diamond-cubic germanium, defect pair of interstitial F and a substitutional C atom (F_i–C_Ge), at the measured lattice, charge -1, atom: Ge with 1 F at 2.11 Å, 1 C at 2.13 Å and 3 Ge at 2.51 to 2.55 Å, 2.1 Å from the defect / r²SCAN / Ge Bader charge q (ground state): 0.61 e / Bader charge difference Δq of Ge (defective minus pristine crystal): 0.61 e